Calculated properties

According to PBEsol, MgAg2GeS4 (I-4) has an elastic Debye temperature of 244.2 K.
According to PET-OMat-S+D3(BJ) (machine-learned potential), Al5P2As3 (Imm2) has an elastic Debye temperature of 428.6 K.
According to r2SCAN, Al2ZrGe (I4/mmm, #139) has an elastic Debye temperature of 484.9 K.
According to MACE-MPA-0+D3(BJ) (machine-learned potential), AuAgSr2O4 (C2/m, #12) has an elastic Debye temperature of 282.7 K.
According to PBEsol, Ba5Sb2OSe (P4/mmm, #123) has an elastic Debye temperature of 201.8 K.
According to PBEsol, YCaS2 (R-3m, #166) has an elastic Debye temperature of 440.9 K.
At the PBEsol level, Ga4GeO4 (I-4, #82) shows an elastic Debye temperature of 346.6 K.
According to HSE06, InAuCo (Imma, #74) has an elastic Debye temperature of 281.5 K.
According to SevenNet-l3i5 (machine-learned potential), CdPb3Te4 (Pmmm, #47) has an elastic Debye temperature of 164.5 K.
At the PBEsol level, BiIrTe (Pca2_1, #29) shows an elastic Debye temperature of 275.1 K.
At the PBEsol level, AlRuW (I4mm, #107) shows an elastic Debye temperature of 447.9 K.
At the PBEsol level, V3Mn (P4/mmm) shows an elastic Debye temperature of 518.3 K.